At the r2SCAN meta-GGA level, Ca3Ce2ZrP6 (space group C2/m) shows an average volume per atom of 23.6 Å³ per atom. At the r2SCAN meta-GGA level, Gd3Ni2 (space group C2/m) shows a logarithmic derivative of the magnetic moment with respect to volume of 0.27 and a bulk modulus B of 55.1 GPa. At the r2SCAN+U level, Tl2CuZnF6 (space group I4/mmm) shows a shortest Cu–F distance of 1.93 Å, a shortest Zn–F distance of 1.95 Å and a shortest Tl–F distance of 2.86 Å. According to r2SCAN meta-GGA, Ti2MnSi2 (space group P4/mbm) has a formation energy of -0.69 eV atom⁻¹. According to r2SCAN meta-GGA, In4GaSn4 (space group P2/m) has an unscreened plasma frequency of 7.40 eV, a root-mean-square Fermi velocity of 10.3 ×10⁵ m/s, a bulk resistivity × electron mean free path of 10.1 ×10⁻¹⁶ Ω m², a lowest free-carrier plasma energy of 7.24 eV, a max. plasma freq. of 7.66 eV and a product of resistivity and electron mean free path along the most favourable axis of 9.05 ×10⁻¹⁶ Ω m². According to r2SCAN meta-GGA, BaPd6In6 (space group Immm) has a volume-specific absorption cross-section σ_abs/V of a small sphere in H₂O (400–700 nm) of 20 μm²/μm³ and a volume-specific absorption cross-section σ_abs/V of a small sphere in H₂O (700–1350 nm) of 4.7 μm²/μm³. At the r2SCAN+rVV10 level, LiPb2BiSe4 (space group P2/m) shows a calculated lowest direct bandgap of 0.25 eV and a calculated band gap with SOC of 0.00 eV. According to r2SCAN meta-GGA, Sc4HfGa5 (space group P4/mmm) has a Ga 4p PDOS per atom integrated over occupied states of 2.4 and a band center ε_4p − E_F of occupied Ga states of -2.74 eV.